Computed values

crystal  space group  system  theory  remark  result
monoclinic ZrO2  P21/c  Ge on Zr's site next to Ta on Zr's site, charge 0, spin 1/2, about C1 symmetry, nucleus: Zr with 7 O at 2.05 to 2.28 Å, 3.65 Å from the atom with the most spin  HSE06  this charge is never the stable one  net spin on the atom (in its Voronoi cell) 0.011 electrons; net s spin on the atom (in its PAW sphere) 0.002 electrons; net p spin on the atom (in its PAW sphere) 0.001 electrons; net d spin on the atom (in its PAW sphere) 0.009 electrons
a-InGaZnO4 with 6.9 surface OH sites per nm²  -  band of the Ga-O stretch of OH bonded to Ga (the higher in wavenumber of 2 such; one mode per cell) at the reacting site before the step O-HfCl3* + H2O → O-HfCl2(OH)* + HCl (earlier: HfCl4 binds at O-H and loses Cl as HCl), 1.2 nm² per periodic cell  r2SCAN+rVV10  one small patch, and a learned potential made the glass; other bonds also changed, which the equation doesn't show  mean length of the stretching bonds 1.793 Å; Cartesian force constant between the bond's two atoms (along the bond) 19.2 eV/Å²
outward diffusion of P at the Si-terminated tetragonal MoSi2(112) surface  -  1.2 P atoms/nm², from its most stable site 2.15 to 4.3 Å deep to that up to 2.15 Å deep  r2SCAN+rVV10 on rescaled rev-vdW-DF2 geometries  not checked against measurements; metastable, as a structure with a displaced host atom lies over 1 eV lower; the saddle leads to a state with a displaced host atom; not the effective barrier, as the route passes a lower minimum that would trap the atom  energy of the saddle point relative to the starting site (without zero-point energy) 0.17 eV
pristine Al(111)  -  ordered monolayer of the sulfonic acid C12H26O3S (R-SO3H → RSO3* + ½ H2, R = dodecyl)  r2SCAN+rVV10 on rev-vdW-DF2 geometries  not checked against measurements; a thicker slab binds a little more weakly; a small difference, which magnifies errors  reaction energy per added molecule (on going from 3.63 to 4.15 per nm², negative if favourable) -3.0 eV; reaction energy per added molecule (on going from 4.15 to 4.84 per nm², negative if favourable) -2.5 eV
near-interface Si dangling bond (three N neighbours) with an extra F, Si3N4 on polar-face GaN  -  depth 1.0 Å in a-Si3N4 from interface 2 with the N face (000-1) of GaN  r²SCAN  one site in one model; the site was built around H, so may be tight; a lower structure may be missing; not checked against measurements  binding energy (positive if bound) relative to interstitial F 4.7 Å into the amorphous Si3N4 (Fermi level at mid-gap of GaN) 2.41 eV; binding energy (positive if bound) relative to interstitial F 4.7 Å into the amorphous Si3N4 (Fermi level at the CBM of GaN) 2.41 eV
amorphous mixed oxide of indium, gallium and zinc in the atomic proportions 5:1:6  -  In atom (bonded to 5 O; to 6 O without the defect; 2.58 Å from the defect) at an O vacancy (charge +2; the missing O was bonded to 2 In and 2 Zn; nearest metals Zn at 2.1 Å, In at 2.2 Å, In at 2.6 Å, Zn at 2.8 Å and Zn at 3.1 Å)  r²SCAN  not checked against measurements; a learned potential made the glass; without the cell's charged background, about 0.2 eV higher per unit of positive charge; with the core hole its sign may differ  initial-state In 1s binding-energy shift (relative to its element's mean in the defect-free film) 0.45 eV; initial-state In 1s binding-energy shift (relative to the same atom without the defect) 0.45 eV
one helium atom introduced into the amorphous Ta2N structure  -  one structural model, bottleneck (highest saddle) of the easiest percolating pathway, distances to Ta: 1.82, 2.05, 2.19 Å, zero-point energy neglected  PBEsol on rescaled r2SCAN geometries  not checked against measurements; one hop may have a higher saddle; for H in metallic glasses such barriers are mostly above the measured ones; a learned potential made the glass  activation energy of permeation (per atom, from He gas) 3.92 eV
sapphire (aluminium oxide)  -  (Ca(Al)–N(O)) defect complex, charge -1, spin 1/2, about C1 symmetry, nucleus: Al with 1 N at 1.86 Å and 5 O at 1.87 to 2.01 Å, 1.86 Å from the atom with the most spin  HSE06  -  quadrupole coupling eQVzz/h of ²⁷Al -9.43 MHz; field-gradient asymmetry η 0.24; net spin on the atom (in its Voronoi cell) 0.000 electrons; net s spin on the atom (in its PAW sphere) -0.004 electrons; net p spin on the atom (in its PAW sphere) -0.005 electrons; net d spin on the atom (in its PAW sphere) 0.002 electrons